Computed values

rev-vdW-DF2 run on bare α-Al2O3(0001), ordered monolayer of the phosphonic acid C6H7O3P (R-PO(OH)2 → RPO3H* + H*, R = phenyl, H* on a surface anion), 5.11 molecules per nm², 2 per cell (remark: protons moved, so the layer isn't quite the equation's product; includes a rearrangement of the surface) finished: average number of molecule–surface bonds = 3 per molecule, mean d(O_mol–Al_surf) = 1.89 Å
r2SCAN+rVV10 run on a-SiCN:H with 39 at.% H (modeled as Si36N22C28H54), reaction Si-H + NH3 → Si-NH2 + H2 of one molecule with one Si-H bond, at one 1.47 Å bond picked as typical, with the attacked Si bonded to 1 H and 3 N, and the leaving H to 1 Si, with the molecule beside it, before it reacts (remark: the glass is a bond-switching model) finished: internuclear distance r between the attacked silicon and the leaving hydrogen = 1.47 Å, interatomic distance from the attacked Si center to the N of the reacting molecule = 4.74 Å, d(N_molecule–H_transferred) = 1.02 Å, H···H separation (leaving atom to transferred atom) = 2.56 Å
PBEsol run on gold (Au) (space group Fm-3m), vanadium substitutional adjacent to a lattice vacancy, ground-state configuration along the migration path (remark: this method missed its lab check) finished: relaxation volume = -9.2 Å³
PBEsol run on Al0.67Sc0.33N (wurtzite), Ga content 8.33% of cation sites, (0001) film, +1% biaxial strain, Al28Sc16Ga4N48 SQS cell, homogeneous polarization switching via the h-BN-like structure (remark: not checked against measurements) finished: polarisation switching barrier = 147.0 meV per formula unit, energy difference between the reversed and initial states at fixed dopant positions = 2.4 meV per formula unit
r2SCAN run on indium zinc oxide (amorphous, 1 In per 1 Zn), O atom (bonded to 4 Zn; 3.68 Å from the defect) at interstitial H (charge +1; as a hydroxyl; nearest metals Zn at 2.5 Å, Zn at 2.6 Å, Zn at 2.6 Å, Zn at 2.7 Å and Zn at 2.7 Å) (remark: such values missed their lab check; a learned potential made the glass; the structure isn't a minimum in HSE06; includes a lasting rearrangement of the glass) finished: C_Q(¹⁷O) = -1.15 MHz, electric field gradient asymmetry parameter = 0.72
DD-r2SCAN run on diamond cubic elemental silicon, nearest-neighbor Se_Si–V_Si pair, N↑ − N↓ equivalent to 1 μB at q = +1 and 2 μB at q = 0 (remark: the spin is unsure; such values missed their lab check) finished: Franck–Condon shift d_FC in charge state +1, from the geometry of charge state 0 = 0.19 eV, Huang–Rhys factor on the q = +1 potential energy surface, starting from the q = 0 structure = 14, effective phonon energy at charge +1, +1/0 configuration coordinate = 14 meV, Franck–Condon shift d_FC in charge state 0, from the geometry of charge state +1 = 0.23 eV, Huang–Rhys factor on the q = 0 potential energy surface, starting from the q = +1 structure = 16, effective phonon energy at charge 0, +1/0 configuration coordinate = 14 meV
LAK run on Nb2B3 (space group Cmcm) (remark: not checked against measurements) finished: G/A (ballistic) across (001) = 0.805 ×10¹⁵ S/m², G/A (ballistic) across (100) = 0.717 ×10¹⁵ S/m², G/A (ballistic) across (010) = 0.556 ×10¹⁵ S/m², G/A (ballistic) across (110) = 0.714 ×10¹⁵ S/m², G/A (ballistic) across (101) = 0.734 ×10¹⁵ S/m², G/A (ballistic) across (011) = 0.802 ×10¹⁵ S/m²
ωB97M-V//ωB97X-D3(BJ) run on gas-phase dissociative attachment (e + GeCl3(NH2) → NH2⁻ + GeCl3) (remark: not checked against measurements) finished: 0 K thermochemical threshold energy = 2.87 eV